First-principles data

Calculations on an O atom (bonded to 2 Ga and 1 Zn at 1.83 to 1.88 Å) in amorphous In-Ga-Zn oxide (In:Ga:Zn = 1:4:1) (defect-free, quenched sample 4) with r2SCAN with semicore states (remark: such values missed their lab check; a learned potential made the glass) yield a quadrupole coupling C_Q of ¹⁷O of 4.89 MHz.

Calculations on an O atom (bonded to 3 In; 3.72 Å from the defect) at an O vacancy holding one H (charge +1; as H on metal; the missing O was bonded to 3 In and 1 Ga; nearest metals In at 2.2 Å, In at 2.2 Å, In at 2.2 Å, Ga at 2.3 Å and Ga at 4.0 Å) in amorphous ternary oxide containing indium and gallium in a mole ratio of 2 to 1 with LAK on r2SCAN geometries (remark: such values missed their lab check; a learned potential made the glass) yield a quadrupole coupling C_Q of ¹⁷O of -5.02 MHz.

Calculations on an O atom (neighbours Zn at 1.95 Å (which has 4 O), Zn at 1.96 Å (4 O), Zn at 2.15 Å (4 O), In at 2.18 Å (6 O); 2.9 Å from the defect) at an O vacancy holding one H (charge +1; as H on metal; the missing O was bonded to 2 In and 2 Zn; nearest metals Zn at 2.0 Å, Zn at 2.0 Å, In at 2.2 Å, In at 2.9 Å and Zn at 3.2 Å) in amorphous ternary oxide containing indium and zinc in a mole ratio of 1 to 5 with DFT (r2SCAN) (remark: such values missed their lab check; a learned potential made the glass; the sign means little, as η is near 1) yield a quadrupole coupling C_Q of ¹⁷O of 1.55 MHz and a field-gradient asymmetry η of 0.77.

With LAK on r2SCAN geometries, we obtain for an O atom (bonded to 1 In and 3 Zn; 2.52 Å from the defect) at an O vacancy holding one H (charge -1; as H on metal; the missing O was bonded to 2 In and 2 Zn; nearest metals Zn at 2.1 Å, In at 2.2 Å, In at 2.3 Å, Zn at 2.8 Å and Zn at 3.0 Å) in amorphous In-Zn oxide (In:Zn = 1:3) (remark: such values missed their lab check; a learned potential made the glass; it may ionize in a larger cell; metals trap two of the electrons, and in HSE06 such forms are almost never as stable as charge +1) a quadrupole coupling C_Q of ¹⁷O of 2.11 MHz.

Calculations on an O atom (bonded to 3 In and 1 Zn at 1.94 to 2.50 Å) in amorphous ternary oxide containing indium and zinc in a mole ratio of 2 to 1 (pristine, quenched model 7) with LAK on r2SCAN geometries (remark: such values missed their lab check; a learned potential made the glass) yield a quadrupole coupling C_Q of ¹⁷O of -2.20 MHz.

Calculations on an O atom (bonded to 2 Ga and 1 Zn; to 3 Ga without the defect; 2.34 Å from the defect) at an O vacancy (charge +2; the missing O was bonded to 2 In, 1 Ga and 1 Zn; nearest metals In at 2.0 Å, Zn at 2.0 Å, In at 2.4 Å, Ga at 2.6 Å and Ga at 3.6 Å) in a-In–Ga–Zn–O with cation ratio In:Ga:Zn = 2:3:1 with HSE06 on r2SCAN geometries (remark: such values missed their lab check; a learned potential made the glass) yield a quadrupole coupling C_Q of ¹⁷O of 4.10 MHz.

With DFT (r2SCAN), we obtain for an O atom (bonded to 2 Ga and 1 Zn; 2.72 Å from the defect) at interstitial H (charge -1; as a hydroxyl; nearest metals Ga at 2.4 Å, Ga at 2.5 Å, Ga at 2.6 Å, Ga at 3.1 Å and Ga at 3.2 Å) in amorphous ternary oxide containing gallium and zinc in a mole ratio of 5 to 1 (remark: such values missed their lab check; a learned potential made the glass; metals trap two of the electrons; includes a lasting rearrangement of the glass) a quadrupole coupling C_Q of ¹⁷O of -5.30 MHz and a field-gradient asymmetry η of 0.87.

With LAK on r2SCAN geometries, we obtain for an O atom (bonded to 2 In and 1 Ga; 3.78 Å from the defect) at an O vacancy (charge 0; the missing O was bonded to 2 In, 1 Ga and 1 Zn; nearest metals In at 1.7 Å, Ga at 1.8 Å, Zn at 2.2 Å, In at 2.4 Å and In at 3.4 Å) in a-In–Ga–Zn–O with cation ratio In:Ga:Zn = 3:2:1 (remark: such values missed their lab check; a learned potential made the glass) a quadrupole coupling C_Q of ¹⁷O of 4.45 MHz.